Calculated properties

crystal, symmetry, system, method, remark, result, experimental value
Ta₂Pt, I4/mmm, "(101) facet, film thickness 13.7 Å", TM, -, average DOS within approximately ±0.2 eV of the Fermi level 0.808 states/eV per atom, -
MgCd₃Se₂Te₂, Amm2, "substitutional Bi on the Se site (Bi_Se), 1 out of 8", TASK, -, net magnetic moment of the simulation cell (spin only) 1 Bohr magnetons; largest single-site spin moment (m_max) 0.338 Bohr magnetons, -
HfNb₂TiO₈, C2, -, r²SCAN, -, a 5.586 angstrom; b-axis length 10.05 angstrom; lattice constant c 5.583 angstrom, -
rhombohedral Bi, R-3m, "Ge substituting for Bi, 1 in 32", DFT-LDA, doubtful, average DOS within approximately ±0.4 eV of the Fermi level 0.292 states/eV per atom, -
Cs₂SrCdAs₂, P4̄m2, -, GGA-PBEsol, -, Hill-averaged shear modulus GH 11.68 GPa; VRH-averaged elastic modulus E 29.83 GPa; C11 43.26 GPa; C12 16.29 GPa; C13 13.27 GPa; C33 31.71 GPa, -
LaAuPb, Cmc2₁, "substitutional Ce on the La site (Ce_La), 1 out of 8", r²SCAN+rVV10, -, net magnetic moment of the simulation cell (spin only) 1.001 Bohr magnetons; largest single-site spin moment (m_max) 1.018 Bohr magnetons, -
MoCu, P4/mmm, "(110) facet, film thickness 5.4 Å", HISS, -, average DOS within approximately ±0.2 eV of the Fermi level 0.906 states/eV per atom, -
FeSi, Pm-3m, "(110) surface, 9.7 Å film", HISS, -, computed bandgap 0.00 eV, "FeSi (cubic): band gap 0.06 eV (approximate, at or below 100 K; gap disappears on warming)"